r2SCAN predicts that MgSc$_{2}$NbN$_{4}$ [#10] has a states at the Fermi level per eV per atom of its element (Sc 3d) of 0.17, a states at the Fermi level per eV per atom of its element (Nb 4d) of 0.57 and a states at the Fermi level per eV per atom of its element (N 2p) of 0.071.

r2SCAN gives La4RuAg [F-43m] a states at the Fermi level per eV per atom of its element (La 5d) of 0.95, a states at the Fermi level per eV per atom of its element (La 4f) of 0.085, a states at the Fermi level per eV per atom of its element (Ru 4d) of 0.44 and a states at the Fermi level per eV per atom of its element (Ag 4d) of 0.067.

r2SCAN gives LaNiCuGaSn [#129] a states at the Fermi level per eV per atom of its element (La 5d) of 0.84, a states at the Fermi level per eV per atom of its element (La 4f) of 0.10, a states at the Fermi level per eV per atom of its element (Ni 3d) of 0.60, a states at the Fermi level per eV per atom of its element (Cu 3d) of 0.12, a states at the Fermi level per eV per atom of its element (Ga 4s) of 0.046 and a states at the Fermi level per eV per atom of its element (Ga 4p) of 0.71.

r2SCAN predicts that La$_{2}$NiPdAs$_{2}$ [#187] has a states at the Fermi level per eV per atom of its element (La 5d) of 0.37, a states at the Fermi level per eV per atom of its element (La 4f) of 0.032, a states at the Fermi level per eV per atom of its element (Ni 3d) of 0.082, a states at the Fermi level per eV per atom of its element (Pd 4d) of 0.088, a states at the Fermi level per eV per atom of its element (As 4s) of 0.002 and a states at the Fermi level per eV per atom of its element (As 4p) of 0.093.

r2SCAN predicts that Pd2As [Amm2] has a states at the Fermi level per eV per atom of its element (Pd 4d) of 0.38, a states at the Fermi level per eV per atom of its element (As 4s) of 0.093 and a states at the Fermi level per eV per atom of its element (As 4p) of 0.51.

r2SCAN predicts that Mg$_{4}$Au$_{3}$As [#166] has a states at the Fermi level per eV per atom of its element (Au 5d) of 0.042, a states at the Fermi level per eV per atom of its element (As 4s) of 0.028 and a states at the Fermi level per eV per atom of its element (As 4p) of 0.34.

r2SCAN+rVV10 predicts that Sr$_{6}$Ge$_{2}$NS [#14] has a states at the Fermi level per eV per atom of its element (Sr 4d) of 0.30, a states at the Fermi level per eV per atom of its element (Ge 4s) of 0.005, a states at the Fermi level per eV per atom of its element (Ge 4p) of 1.73, a states at the Fermi level per eV per atom of its element (N 2p) of 0.11 and a states at the Fermi level per eV per atom of its element (S 3p) of 0.054.

r2SCAN predicts that La$_{2}$AuAl$_{6}$Si$_{4}$ [#166] has a states at the Fermi level per eV per atom of its element (La 5d) of 0.64, a states at the Fermi level per eV per atom of its element (La 4f) of 0.077, a states at the Fermi level per eV per atom of its element (Au 5d) of 0.027, a states at the Fermi level per eV per atom of its element (Al 3p) of 0.13 and a states at the Fermi level per eV per atom of its element (Si 3p) of 0.14.

r2SCAN predicts that Sc$_{2}$TiNiIr$_{2}$Al$_{3}$ [#38] has a states at the Fermi level per eV per atom of its element (Sc 3d) of 0.50, a states at the Fermi level per eV per atom of its element (Ti 3d) of 0.89, a states at the Fermi level per eV per atom of its element (Ni 3d) of 0.39, a states at the Fermi level per eV per atom of its element (Ir 5d) of 0.26 and a states at the Fermi level per eV per atom of its element (Al 3p) of 0.41.

r2SCAN predicts that Hf$_{4}$CuZn$_{3}$ [#123] has a states at the Fermi level per eV per atom of its element (Hf 5d) of 0.98, a states at the Fermi level per eV per atom of its element (Cu 3d) of 0.31 and a states at the Fermi level per eV per atom of its element (Zn 3d) of 0.013.

r2SCAN+rVV10 predicts that CuIn$_{3}$As$_{2}$Se$_{2}$ [#115] has a states at the Fermi level per eV per atom of its element (Cu 3d) of 0.013, a states at the Fermi level per eV per atom of its element (In 5s) of 0.00, a states at the Fermi level per eV per atom of its element (In 5p) of 0.00, a states at the Fermi level per eV per atom of its element (As 4s) of 0.00, a states at the Fermi level per eV per atom of its element (As 4p) of 0.003 and a states at the Fermi level per eV per atom of its element (Se 4p) of 0.005.

r2SCAN gives Ca$_{3}$Au$_{2}$Al$_{4}$ [#12] a states at the Fermi level per eV per atom of its element (Ca 3d) of 0.43, a states at the Fermi level per eV per atom of its element (Au 5d) of 0.086 and a states at the Fermi level per eV per atom of its element (Al 3p) of 0.58.

r2SCAN gives IrPd$_{5}$Zn$_{6}$ [#65] a states at the Fermi level per eV per atom of its element (Ir 5d) of 0.30, a states at the Fermi level per eV per atom of its element (Pd 4d) of 0.19 and a states at the Fermi level per eV per atom of its element (Zn 3d) of 0.007.

r2SCAN+rVV10 predicts that Ba$_{5}$VN$_{5}$ [#12] has a states at the Fermi level per eV per atom of its element (Ba 5d) of 0.038, a states at the Fermi level per eV per atom of its element (V 3d) of 0.006 and a states at the Fermi level per eV per atom of its element (N 2p) of 0.15.

r2SCAN gives MgHfCoNi [#216] a states at the Fermi level per eV per atom of its element (Hf 5d) of 0.53, a states at the Fermi level per eV per atom of its element (Co 3d) of 0.21 and a states at the Fermi level per eV per atom of its element (Ni 3d) of 0.33.

r2SCAN predicts that MgMnCu$_{4}$In$_{2}$ [#123] has a states at the Fermi level per eV per atom of its element (Mn 3d) of 0.39, a states at the Fermi level per eV per atom of its element (Cu 3d) of 0.065, a states at the Fermi level per eV per atom of its element (In 5s) of 0.048 and a states at the Fermi level per eV per atom of its element (In 5p) of 0.37.

r2SCAN gives Ca2Ni4PtAs3 [P-4m2] a states at the Fermi level per eV per atom of its element (Ca 3d) of 0.28, a states at the Fermi level per eV per atom of its element (Ni 3d) of 0.91, a states at the Fermi level per eV per atom of its element (Pt 5d) of 0.73, a states at the Fermi level per eV per atom of its element (As 4s) of 0.043 and a states at the Fermi level per eV per atom of its element (As 4p) of 0.47.

r2SCAN+rVV10 predicts that Au3SnSb3 [P-1] has a states at the Fermi level per eV per atom of its element (Au 5d) of 0.10, a states at the Fermi level per eV per atom of its element (Sn 5s) of 0.077, a states at the Fermi level per eV per atom of its element (Sn 5p) of 0.33, a states at the Fermi level per eV per atom of its element (Sb 5s) of 0.045 and a states at the Fermi level per eV per atom of its element (Sb 5p) of 0.52.

r2SCAN gives Sr$_{2}$Sn$_{3}$Ge [#25] a states at the Fermi level per eV per atom of its element (Sr 4d) of 0.24, a states at the Fermi level per eV per atom of its element (Sn 5s) of 0.065, a states at the Fermi level per eV per atom of its element (Sn 5p) of 0.28, a states at the Fermi level per eV per atom of its element (Ge 4s) of 0.079 and a states at the Fermi level per eV per atom of its element (Ge 4p) of 0.27.

r2SCAN gives Zr$_{6}$CoGa$_{2}$H$_{10}$ [#190] a states at the Fermi level per eV per atom of its element (Zr 4d) of 0.38, a states at the Fermi level per eV per atom of its element (Co 3d) of 0.37, a states at the Fermi level per eV per atom of its element (Ga 4s) of 0.007, a states at the Fermi level per eV per atom of its element (Ga 4p) of 0.085 and a states at the Fermi level per eV per atom of its element (H 1s) of 0.009.

r2SCAN predicts that La$_{6}$Ge$_{3}$N$_{2}$ [#139] has a states at the Fermi level per eV per atom of its element (La 5d) of 0.14, a states at the Fermi level per eV per atom of its element (La 4f) of 0.040, a states at the Fermi level per eV per atom of its element (Ge 4s) of 0.004, a states at the Fermi level per eV per atom of its element (Ge 4p) of 0.30 and a states at the Fermi level per eV per atom of its element (N 2p) of 0.032.

r2SCAN gives TaMn$_{12}$ [#42] a states at the Fermi level per eV per atom of its element (Ta 5d) of 0.80 and a states at the Fermi level per eV per atom of its element (Mn 3d) of 0.52.

r2SCAN gives Sc$_{2}$Ru$_{5}$GeSi$_{2}$ [#127] a states at the Fermi level per eV per atom of its element (Sc 3d) of 0.30, a states at the Fermi level per eV per atom of its element (Ru 4d) of 0.56, a states at the Fermi level per eV per atom of its element (Ge 4s) of 0.010, a states at the Fermi level per eV per atom of its element (Ge 4p) of 0.13 and a states at the Fermi level per eV per atom of its element (Si 3p) of 0.090.

r2SCAN+rVV10 predicts that In$_{2}$SnSb$_{3}$ [#9] has a states at the Fermi level per eV per atom of its element (In 5s) of 0.047, a states at the Fermi level per eV per atom of its element (In 5p) of 0.12, a states at the Fermi level per eV per atom of its element (Sn 5s) of 0.30, a states at the Fermi level per eV per atom of its element (Sn 5p) of 0.25, a states at the Fermi level per eV per atom of its element (Sb 5s) of 0.060 and a states at the Fermi level per eV per atom of its element (Sb 5p) of 0.29.